DFT results

With DFT (PBEsol), we obtain for CsRbLi2SiO4 (space group P-1, No. 2) an effective mass of electrons of 0.44 m_0.
With r2SCAN+D3(BJ), we obtain for ordered MoS0.5SeTe0.5 (space group C2/m, No. 12) an effective mass of electrons of 0.75 m_0.
Calculations on Sr4Zn3F14 (space group P-62m, No. 189) with DFT (PBEsol) yield an effective mass of electrons of 0.55 m_0.
With r2SCAN+rVV10, we obtain for a sheet of Cu2SnCl6 (space group R-3) (2 layers) an effective mass of electrons of 0.45 m_0.
With HISS, we obtain for SnBiSbTe4 (space group P2/m, No. 10) an effective mass of electrons of 0.14 m_0.
With HSE06+D3(BJ), we obtain for ZrHf2SeS5 (space group Cm, No. 8) (remark: doubtful) an effective mass of electrons of 0.60 m_0.
Calculations on Rb5CuSb2 (space group R-3m, No. 166) with r2SCAN meta-GGA yield an effective mass of electrons of 0.21 m_0.
With TM, we obtain for Cu2SnBr6 (space group R-3) an effective mass of electrons of 0.29 m_0.
With BLYP, we obtain for K3Na3AsP2H3 (space group R3, No. 146) an effective mass of electrons of 0.24 m_0.
With rev-vdW-DF2, we obtain for CaMg5As4 (space group P-3m1, No. 164) an effective mass of electrons of 0.35 m_0.
With r2SCAN meta-GGA, we obtain for CdAl4Sb4S (space group R3m, No. 160) an effective mass of electrons of 0.17 m_0.
Calculations on K5HBr4 (space group I4/mmm, No. 139) with r2SCAN meta-GGA yield an effective mass of electrons of 0.44 m_0.
Calculations on Sr3CoC3PN2 (space group Pm) with DFT (PBEsol) yield an effective mass of electrons of 1.04 m_0.
With r2SCAN meta-GGA, we obtain for Sr6TiMnSn2O14 (space group Amm2, No. 38) an effective mass of electrons of 0.50 m_0.
Calculations on ordered Ba0.75Sr0.25O (space group Amm2, No. 38) with r2SCAN meta-GGA yield an effective mass of electrons of 0.46 m_0.
With PBEsol+D3, we obtain for ordered K0.5Na0.5CaBr3 (space group R3, No. 146) an effective mass of electrons of 0.36 m_0.
With OFR2, we obtain for CsRb2Au3As2 (space group R-3m, No. 166) an effective mass of electrons of 0.29 m_0.
With HSEsol, we obtain for ordered In0.6Ga0.4P (space group Imm2, No. 44) an effective mass of electrons of 0.10 m_0.
With r2SCAN+rVV10, we obtain for a sheet of HgGaTeI (space group P3m1) (2 layers) an effective mass of electrons of 0.34 m_0.
Calculations on ScBi2SbSe6 (space group Cm, No. 8) with r2SCAN+D3(BJ) yield an effective mass of electrons of 0.29 m_0.
With HSE12s, we obtain for BeZnCuGaS4 (space group I-4, No. 82) an effective mass of electrons of 0.25 m_0.
With DFT (PBEsol), we obtain for aluminium niobate (space group C2/c, No. 15) (remark: doubtful) an effective mass of electrons of 3.88 m_0.
With DFT (PBEsol), we obtain for ordered Al0.75Ga0.25Sb0.75As0.25 (space group R3m, No. 160) (remark: doubtful: the gap is so narrow that the bands may be inverted) an effective mass of electrons of 0.12 m_0.
With DFT (PBEsol), we obtain for BaSrBi2O5 (space group Pnma, No. 62) an effective mass of electrons of 0.59 m_0.
With DFT (PBEsol), we obtain for SrZn2F6 (space group C2/m) an effective mass of electrons of 0.55 m_0.
Calculations on CsKScInO4 (space group P-1) with r2SCAN meta-GGA yield an effective mass of electrons of 0.37 m_0.
With DFT-LDA, we obtain for Sr2Ca2Bi2S (space group I4/mmm, No. 139) an effective mass of electrons of 0.06 m_0.
Calculations on MgLaNO (space group Pca2_1, No. 29) with DFT (PBEsol) (remark: doubtful) yield an effective mass of electrons of 1.53 m_0.
Calculations on ZrSnTe4 (space group Cmc21) with r2SCAN+rVV10 yield an effective mass of electrons of 0.37 m_0.
With r2SCAN meta-GGA, we obtain for Ag3AuC4N4S4 (space group P1) an effective mass of electrons of 0.61 m_0.
With rev-vdW-DF2, we obtain for B6P5N (space group P-62m, No. 189) (remark: doubtful) an effective mass of electrons of 0.20 m_0.
With r2SCAN+D3(BJ), we obtain for a sheet of Ga2TeSe (space group Pnma) (2 layers) (remark: doubtful: the result may have an error that comes from the set-up or the analysis) an effective mass of electrons of 0.22 m_0.